Calculated properties

DFT (r2SCAN) predicts that V_O near the HfO2/GaN(0001) interface (depth 0.8 Å in a-HfO2 from interface 1 with the Ga face (0001) of GaN, site with 1 Ga and 2 Hf neighbours) (remark: one site in one model; one charge is only metastable; includes a wider rearrangement of the stack; not converged with the cell's size; the same calculation in HSE06 missed its lab check) has a trap energy ET − EV for the 0/-1 transition, with respect to the GaN valence band of 3.64 eV. r²SCAN+rVV10 gives the reaction Al-O + HCl → Al-Cl + H-O of one molecule with one Al-O bond in amorphous Al3O3N (at one 1.76 Å bond picked as typical, with the attacked Al bonded to 2 O and 2 N, and the leaving O to 3 Al at angles of 93° and 137° to the bond, with the molecule beside it, before it reacts) (remark: a learned potential made the glass) a net atomic charge on the attacked Al (Bader) of 2.44 e, a net Bader charge on the departing O of -1.67 e, an atoms-in-molecules (AIM) net charge of the molecule's chlorine of -0.39 e and a q_Bader(transferred H) of 0.28 e. r²SCAN with semicore states gives an In atom (bonded to 6 O at 2.11 to 2.41 Å) in indium zinc oxide (amorphous, 1 In per 2 Zn) (quenched, defect-free, sample ID 4) (remark: such values missed their lab check, which had only other elements; a learned potential made the glass; the sign means little, as η is near 1) a C_Q(¹¹⁵In) of 200 MHz. HSE06-D3//r²SCAN+rVV10 predicts that MoF6 adsorbed at the bare (110) facet of GaAs (adsorbed as the whole molecule, 0.74 per square nanometre) (remark: the same calculation in r2SCAN+rVV10 missed its lab check) has an E_slab+ads − E_slab − E_ads,free of -0.85 eV. BEEF-vdW on rev-vdW-DF2 geometries gives an ordered monolayer of the carboxylic acid C12H24O2 (R-COOH → RCOO* + H*, R = undecyl, H* on a surface anion) on pristine AlN(10-10) (packing density 3.24 molecules/nm², 1 per supercell) (remark: not checked against measurements) an energy change per molecule on reaction of the gas with the uncoated surface (negative if energy is released) of -5.06 eV. r²SCAN+rVV10 on rescaled rev-vdW-DF2 geometries predicts that Si-terminated C49-TiSi2(021) with Br in place of one Si atom 0.3 Å below the surface (a < c < b, Br relaxes away from the substitutional site) (remark: the same calculation in rev-vdW-DF2 missed its lab check on pure metals; the real surface would probably be partly covered by its own adatoms) has a Br_Si defect formation energy with chemical potentials fixed by gas-phase HBr minus ½ H2 for Br and the elemental solid for Si of -1.05 eV and a ΔE_seg (this site minus the equivalent site at 5.1 Å depth) of -3.99 eV. optB88-vdW//rev-vdW-DF2 gives the reaction AlCpCl* → AlCl* + (Cp)* on Al/Cu-terminated θ-CuAl2(101) (remark: the same calculation in rev-vdW-DF2 missed its lab check) a reaction barrier measured from the adsorbed reactant of 0.39 eV. r²SCAN+rVV10//rev-vdW-DF2 predicts that SiH2I adsorbed on Ni/Si-terminated NiSi(111) precovered with 1.9 acac per nm² (1.54 nm² cell, acac: acetylacetonate) (remark: the same calculation in rev-vdW-DF2 missed its lab check on clean surfaces) has a formation energy E_f with respect to gaseous SiH4, HI and H2 of -1.82 eV.